Simulation summary

| Crystal | Symmetry | System | Theory | Remark | Result |
|---|---|---|---|---|---|
| Ag₂MgSiO₄ | I4̄2m | - | HSE06 hybrid DFT | - | V/N 13.0 Å^3/atom |
| RbCd4P2Sb | R-3m | - | r2SCAN meta-GGA | - | density 5.417 g cm⁻³; average nearest-neighbour interatomic distance 2.752 Å; a-axis lattice constant 4.479 Å; length of lattice vector c 38.04 Å; mean distance between the antimony site and the 6 closest atoms 2.918 Å |
| wurtzite MgSe | P6₃mc | +0.75% isotropic strain within the (112̄0) plane | PET-OMat-S (machine-learned potential) | - | V/N 27.2 Å^3/atom |
| Nb₃Mo₂ | I4/mmm | - | r2SCAN meta-GGA | - | intrinsic resistivity at 300 K 6.6 micro-ohm cm |
| Mg₃Pd₆Ag₂Au | C2/m | -0.8% isotropic strain within the (001) plane | SevenNet-l3i5 (machine-learned potential) | - | lowest zone-center optical phonon frequency (negative if imaginary) 57.59 cm⁻¹ |
| FeMn | Pm-3m | - | DFT (PBEsol) | without LO-TO splitting | maximum zone-center phonon frequency (no LO-TO splitting) 260 cm⁻¹ |
| rock-salt SiTe | - | - | DFT-LDA | - | N(E) within ~0.2 eV of E_F 0.234 states/eV per atom; average v_F 6.851 10⁵ m/s; ΔE relative to Cmc21 119.6 meV per atom |
| Li2SnS3 | Imm2 | - | r2SCAN meta-GGA | - | directionally averaged lattice thermal conductivity κ_L at 300 K 8.560 W m-1 K-1; κ_l,avg (300 K, no isotope scattering) 8.881 W m-1 K-1 |